Calculated properties

OH-terminated α-quartz SiO2(0001) with 9.7 geminal OH groups per nm², ordered monolayer of the aminosilane C15H36N2Si (O-H* + R-SiMe2(NMe2) → O-SiMe2R* + HNMe2, R = 11-aminoundecyl), 2-molecule cell, 2.44 molecules/nm²; rev-vdW-DF2; number of gauche dihedrals in the tail chains: 0 per cell; mean number of surface anchoring bonds: 1 per molecule; mean Si_ads–O_surf bond length: 1.70 Å
(110) face of bare tantalum, ordered monolayer of the phosphonic acid C10H6F17O3P (R-PO(OH)2 → RPO3* + H2, R = 1H,1H,2H,2H-perfluorodecyl), 1-molecule cell, 3.26 molecules/nm²; rev-vdW-DF2; number of gauche dihedrals in the tail chains: 0 per cell; mean number of surface anchoring bonds: 5 per molecule; mean O_ads–Ta_surf bond length: 2.26 Å
(111) face of bare rhodium, ordered monolayer of the carboxylic acid C9H18O2 (R-COOH → RCOO* + ½ H2, R = octyl), 1-molecule cell, 4.02 molecules/nm²; rev-vdW-DF2; number of gauche dihedrals in the tail chains: 0 per cell; mean number of surface anchoring bonds: 2 per molecule; mean O_ads–Rh_surf bond length: 2.08 Å
clean rutile SnO2(110), ordered monolayer of the sulfonic acid C8H18O3S (R-SO3H → RSO3* + H*, R = octyl, H* on a surface anion), 1-molecule cell, 2.33 molecules/nm²; rev-vdW-DF2 (remark: sensitive to the slab's thickness); number of gauche dihedrals in the tail chains: 0 per cell; mean number of surface anchoring bonds: 2 per molecule; mean O_ads–Sn_surf bond length: 2.17 Å